DFT results

## CO on S's site in free-standing monolayer 1T-SnS2
hybrid DFT (HSE06) results
remark: such sites, shapes and spins missed their lab check
net spin polarization N_↑ − N_↓ in the +2 charge state: 0.0 Bohr magnetons
net spin polarization N_↑ − N_↓ in the +1 charge state: 1 Bohr magnetons
net spin polarization N_↑ − N_↓ in the 0 charge state: 0.0 Bohr magnetons
net spin polarization N_↑ − N_↓ in the -1 charge state: 1 Bohr magnetons
net spin polarization N_↑ − N_↓ in the -2 charge state: 0.0 Bohr magnetons

## bare InN(10-10), reaction SiH4(g) → SiH3* + H* (dissociative adsorption; SiH3 goes to the In atom and H to the N atom) at two top atoms that face each other across a trough (bare In and bare N), cell cross-section 1.61 nm² parallel to the surface
HSE06-D3(BJ)//r²SCAN+rVV10 results
remark: not checked against measurements
adsorption energy of the reactant before it reacts (negative values mean binding): -0.56 eV
reaction energy at the most stable site found, from separated reactants to product: -2.21 eV

## Sc-substituted rutile TiO2 with interstitial lithium (16-f.u. supercell, 1 Sc_Ti, 1 Li_i), lowest in energy of the configurations sampled, zero-stress P1 structure, undistorted rutile axes a ≤ b, monodomain at 0 K with strain held fixed
DFT (PBEsol) results
remark: the same calculation in r2SCAN+rVV10 missed its lab check; the rutile cell can't hold a distortion that may lower it; the cell is polar, so this may be a frozen ferroelectric's response; undoped rutile TiO2 comes out much too soft
smallest principal static dielectric constant ε_s,min: 147
second-largest eigenvalue of the total (electronic + ionic) dielectric tensor: 204
largest principal static dielectric constant: 287

## TiN (titanium(III) nitride) in #225, V_N–C complex, C coordinated by 6 Ti, vacancy formation energy included, referenced to diamond and elemental N
PBEsol on rescaled r²SCAN geometries results
remark: not checked against measurements
energy of solution ΔE_sol (ZPE not included): 1.83 eV

## N replacing O, plus added H, near the interface of an amorphous HfO2 layer on amorphous In3GaZn2O8, in the amorphous In3GaZn2O8, 2.6 Å away from interface 1
hybrid DFT (HSE06) results
remark: one site in one model; the passivant doesn't stay bonded at the defect; this method missed its lab check
one third of the trace of the 14N hyperfine tensor A, atom with the most spin, charge state +1: 27.0 MHz

## amorphous In-Ga oxide (In:Ga = 2:1), O atom (bonded to 2 In and 2 Ga; 3.07 Å from the defect) at interstitial H (charge +1; as a hydroxyl; nearest metals Ga at 2.5 Å, In at 2.7 Å, In at 2.8 Å, Ga at 3.1 Å and In at 3.1 Å)
LAK on r²SCAN geometries results
remark: such values missed their lab check; a learned potential made the glass; includes a lasting rearrangement of the glass
¹⁷O QCC (C_Q): 2.01 MHz

## substitutional C on the O site plus added H near the a-SiO2/a-InGaZnO4 heterointerface (interface model 2), in the amorphous InGaZnO4, 1.9 Å away from interface 1
hybrid DFT (HSE06) results
remark: one site in one model; includes a wider rearrangement of the stack; an unsure charge correction; the passivant doesn't stay bonded at the defect; its depth differs with its charge; not checked against measurements
H binding energy with E_F at the valence band edge of a-InGaZnO4 (free-atom reference, positive = bound): 5.53 eV
E_b(H) at E_F = midgap of a-InGaZnO4 (vs. free H atom, E_b > 0 means bound): 4.21 eV
dissociation energy for release of a free H atom, E_F = E_CBM of a-InGaZnO4: 2.90 eV

## a-Ga-Zn-O (cation ratio Ga:Zn = 1:2), O atom (bonded to 1 Ga and 3 Zn; 3.32 Å from the defect) at an O vacancy (charge +2; the missing O was bonded to 4 Zn; nearest metals Zn at 2.4 Å, Zn at 2.5 Å, Zn at 2.7 Å, Zn at 2.8 Å and Zn at 3.2 Å)
DFT (r2SCAN) results
remark: such values missed their lab check; a learned potential made the glass
¹⁷O QCC (C_Q): 2.12 MHz
electric field gradient asymmetry parameter: 0.73

## upper-layer-shifted SnSSe/SnS2 bilayer, 5/6 of the long diagonal from AbC CaB, with SnSSe on top ordered S-Sn-Se from the bottom, bottom-up stacking notation with anions in capitals, lattice-matched by strain, the AbC AbC registry lies at 1/3
r²SCAN+rVV10 results
remark: not checked against measurements
E_rel (reference: AbC AbC stacking): 53.18 meV per unit cell
d_int (distance between the layers' facing atomic planes): 3.497 Å
ΔV (top vacuum − bottom vacuum): 300.7 mV

## otherwise H-covered 4H-SiC(11-20), reaction GeH4(g) → GeH3* + H* (dissociative adsorption; GeH3 goes to the C atom and H to the Si atom) at two bonded surface atoms (bare Si and bare C), 1.07 nm² cell
r²SCAN+rVV10 results
TS bond length of the new Ge-C bond: 2.76 Å
TS bond length of the new H-Si bond: 1.66 Å
TS bond length of the scissile Ge-H bond: 1.74 Å
lower bound on the imaginary frequency of the transition state: 203 cm-1

## oxygen-vacancy–nitrogen complex near the interface of o-HfO2(100) grown on a-SiO2, offset 0.7 Å from interface no. 1 toward the interior of the orthorhombic HfO2
hybrid DFT (HSE06) results
remark: one site in one model; a metastable level; the defect moves or rebonds away from this site; includes a wider rearrangement of the stack; a nearby site is lower; a lower state of another sort isn't counted; this method missed its lab check
E_t − E_V (+4/+3, o-HfO2): 1.43 eV

## HfZrO4 in Pc, Sc on Hf's site next to interstitial H, net spin 0 μB at charge 0 and 1 μB at charge -1
DD-r²SCAN + one-dimensional multiphonon theory with HSE06 coupling results
remark: one charge is never the lowest (negative U); from an extrapolated curve; such values missed their lab check badly, and real capture can be far faster
direct multiphonon electron capture cross-section at 300 K, charge state 0: 7.4e-15 cm²

## CH3CH(CH3)OH adsorbed on Rh(111) precovered with 1.9 (Cp) per nm², 1.57 nm² cell
r²SCAN+rVV10//rev-vdW-DF2 results
remark: the same calculation in rev-vdW-DF2 missed its lab check on clean surfaces; the slab's lower magnetic state isn't used
binding energy to the surface (negative if bound): -0.86 eV

## HfO2 in Pca21, Ti on Hf's site next to a vacancy of O, charge -2, spin 1, on the O site with 4 Hf at a mean 2.18 Å, about C1 symmetry, nucleus: Hf with 6 O at 2.06 to 2.22 Å, 3.21 Å from the atom with the most spin
hybrid DFT (HSE06) results
remark: hardly checked against measurements for such a metal; the electron may be partly the host's own; the isotropic part lacks core polarization
¹⁷⁷Hf Fermi contact hyperfine interaction: -6.96 MHz
¹⁷⁷Hf dipolar HFC A_dip (A∥ = A_iso + 2A_dip): 0.37 MHz

## the reaction SiBr3CH3* → SiBr2CH3* + Br* on Si-terminated hexagonal MoSi2(10-11)
r²SCAN+rVV10//rev-vdW-DF2 results
remark: the same calculation in rev-vdW-DF2 missed its lab check; the surface itself rearranges
E_a from the adsorbed reactant: 0.83 eV
transition-state energy relative to the gas-phase reactant: 0.26 eV

## a-In–Ga–Zn–O with cation ratio In:Ga:Zn = 1:1:2, O atom (bonded to 4 Zn; 3.14 Å from the defect) at an O vacancy holding one H (charge -1; as H on metal; the missing O was bonded to 1 In, 1 Ga and 2 Zn; nearest metals In at 2.0 Å, Zn at 2.0 Å, Zn at 2.1 Å, Ga at 2.2 Å and Zn at 3.4 Å)
DFT (r2SCAN) results
remark: such values missed their lab check; a learned potential made the glass; metals trap two of the electrons, and in HSE06 such forms are almost never as stable as charge +1
¹⁷O QCC (C_Q): -1.22 MHz
electric field gradient asymmetry parameter: 0.79